Calculated properties

Crystal & Case & Theory & Remark & Result \\
\hline
a Si dangling bond (backed by two C and one N) near the interface of nitrided SiO2 on 4H-SiC(11-20) & 0.6 Å into the 4H-SiC from interface 1, total charge 0, reaction: Si• + H2 → Si-H + H & r2SCAN+rVV10 & one path at one site in one model; the same calculation in HSE06 missed its lab check & energy of the initial state with respect to the neutral dangling bond plus free H$_{2}$ 0.05 eV; FS energy referenced to the separated reactants, neutral dangling bond and gas-phase H$_{2}$ 0.59 eV; reaction energy from isolated reactants to isolated products 0.67 eV \\
porous organosilicate glass (SiCOH) with two methyl groups to three Si (modelled as Si27C18O45H54) & one Xe atom & transition-state theory on rev-vdW-DF2 on r2SCAN+rVV10 geometries & not checked against measurements; the glass is a bond-switching model; uncertain by an order of magnitude or more; a real film may be far more permeable; in some cells the gas only turns or shifts at the saddle, or one of the path's saddles is unconfirmed, so the barrier may be too low, or the top is approximate, as no saddle converged & log10 of the permeability coefficient in mol/(m·s·Pa) at infinite dilution and 25 °C, median over 5 simulation cells -13.0; log10 of the permeability coefficient in mol/(m·s·Pa) at infinite dilution and 200 °C, median over 5 simulation cells -13.2; log10 of the permeability coefficient in mol/(m·s·Pa) at infinite dilution and 400 °C, median over 5 simulation cells -13.3 \\